Computed values

Compound & Space group & System & Functional & Mean separation of the defect's magnesium atom from 5 neighbouring oxygen atoms [angstrom] \\
\hline
HfZrO4 & Pc & Mg on Hf's site, polar orthorhombic phase, Hf and Zr in alternate (001) planes, charge -1, C1 symmetry & PBEsol at r2SCAN's lattice & 2.143 \\